First-principles data

Formula & Space group & Case & Method & Result \\
\hline
TaW6Al & P4/mmm & - & TASK & density of states within about 0.4 eV of the Fermi energy 0.624 states/eV per atom \\
AlAs$_4$Ga$_3$ & Fmm2, No. 42 & - & r2SCAN meta-GGA & V/N 22.8 Å³/atom \\
CaCuSn & P-62m, No. 189 & - & PET-OMAD-S (machine-learned potential) & isotropic shear modulus μ (Hill approximation) 31.41 GPa; modulus of elasticity (Hill average) 79.96 GPa; elastic modulus C$_{11}$ 99.44 GPa; elastic modulus C$_{12}$ 38.28 GPa; elastic modulus C$_{13}$ 44.41 GPa; elastic modulus C$_{33}$ 77.30 GPa \\
AgBr$_4$ClPb$_2$(100) slab & C2/m, No. 12 & 11.9 Å film & PBEsol+D3(BJ) & calculated direct band gap 1.900 eV \\